Simulation summary

compound  space group  functional  distance to the next valence band [eV]
triclinic C20H20N2O8  P-1  r2SCAN+rVV10  0.00
tetragonal Ba4PbO5  I4  r2SCAN meta-GGA  0.62
Rb3Nd2HoTe6  C2/m  r2SCAN+rVV10  0.00
rhombohedral VHTeSe  R3m  r2SCAN+rVV10  0.20
NaIrPbH6  F-43m  r2SCAN meta-GGA  1.20
BaSrNi2O6  P-6m2  r2SCAN+U  0.00
Ca4Ta2O9  P63/m  r2SCAN meta-GGA  0.00
monoclinic MgBr2·9H2O  C2/c  r2SCAN+rVV10  0.00
monoclinic Rb2Nd2HfS6  C2/m  r2SCAN+rVV10  0.00
rhombohedral LaYCl6  R-3  r2SCAN+rVV10  0.00
K3DyBi2Se6  C2/m  r2SCAN+rVV10  0.20
Na2YIO6  P21/c  r2SCAN meta-GGA  0.00